formula  theory  remark  ideal brittle fracture energy of the perfect lattice on the GB planes [J/m2]
Σ37 (610)[001] symmetric tilt grain boundary in fcc Au  r²SCAN  not checked against measurements  2.16
Σ73 (11 -3 4)[11-2] symmetric tilt grain boundary in bcc Ta  r²SCAN  not checked against measurements  5.81
Σ99 (557)[1-10] symmetric tilt grain boundary in diamond-cubic Ge  r²SCAN  not checked against measurements  2.34
Σ9 (111)/(-1-15)[1-10] asymmetric tilt grain boundary in rock-salt HfN  r²SCAN  not checked against measurements  4.60
hcp Zr (30-31)[1-210] symmetric tilt grain boundary  r²SCAN  not checked against measurements  3.56
the (32-53) twin boundary in WC-type TaN  r²SCAN  not checked against measurements  7.11
the (21-32) twin boundary in hcp Ti  r²SCAN  not checked against measurements  4.21
β-Sn (212) twin boundary  r²SCAN  not checked against measurements  0.99